DFT results

## bare (111) face of Cu, one impact of a neutral 50 eV Ar atom, incident at 55° from the normal, on a line that passes 1.03 Å from Cu at the top and 1.82 Å from Cu at the top, slab at 0 K, depths below the host's highest atom, negative above it
r²SCAN molecular dynamics results
remark: one trajectory, not a mean
projectile kinetic energy E$_{k}$ at time 100.5 fs: 36.23 eV

## initially bare Si(100), with buckled dimers (p(2×2)), after adding 10.2 Cl per nm², one impact of a neutral 15 eV Ar atom, incident along the normal, on a line that passes 1.55 Å from Cl 0.7 Å below the top and 1.81 Å from Cl 1.9 Å below the top, slab at 0 K, at the moment of the greatest force on the projectile
r²SCAN molecular dynamics results
remark: the total energy wasn't well conserved; one trajectory, not a mean
instantaneous projectile kinetic energy: 10.14 eV

## m-HfO$_{2}$($\bar{1}$11) fluorinated to 18.3 F atoms/nm², one impact of a neutral 5 eV F atom, incident along the normal, aimed at a point 0.1 Å from the highest Hf atom, on a line that passes 0.54 Å from F 1.8 Å above the top and 0.10 Å from Hf at the top, slab at 0 K, depths below the host's highest atom, negative above it
r²SCAN molecular dynamics results
remark: the total energy wasn't well conserved; one trajectory, not a mean
projectile kinetic energy E$_{k}$ at time 73.8 fs: 1.05 eV
projectile kinetic energy E$_{k}$ at time 92.6 fs: 0.98 eV
projectile kinetic energy E$_{k}$ at time 121 fs: 0.42 eV
projectile kinetic energy E$_{k}$ at time 148 fs: 0.39 eV
projectile kinetic energy E$_{k}$ at time 190 fs: 0.02 eV
projectile kinetic energy E$_{k}$ at time 229 fs: 0.45 eV

## α-cristobalite SiO2(101) with 4.9 OCH3 per nm², one impact of a neutral 25 eV Ar atom, incident along the normal, on a line that passes 2.00 Å from H 1.9 Å above the top and 1.51 Å from H 0.6 Å above the top, slab at 0 K, depths below the host's highest atom, negative above it
r²SCAN molecular dynamics results
remark: the total energy wasn't well conserved; one trajectory, not a mean
projectile kinetic energy E$_{k}$ at time 1.2 fs: 25.01 eV
projectile kinetic energy E$_{k}$ at time 7.1 fs: 24.96 eV
projectile kinetic energy E$_{k}$ at time 13 fs: 24.70 eV
projectile kinetic energy E$_{k}$ at time 19 fs: 24.05 eV
projectile kinetic energy E$_{k}$ at time 25 fs: 22.90 eV
projectile kinetic energy E$_{k}$ at time 31.1 fs: 21.45 eV